Calculated properties

NbMoS₃Se in P3m1, +1.5% strain along [11-20], no Poisson relaxation | rVV10 (remark: without LO-TO splitting) | ω_max(Γ): 393 cm^-1